Within r2SCAN meta-GGA, the Ti_Cu-H_i pair in Cu (#225) (108-site cell, d_pair = 3.15 Å, 3 host neighbors in common, CN(H–Cu) = 6) is found to have a shortest hydrogen-copper distance of 1.83 Å.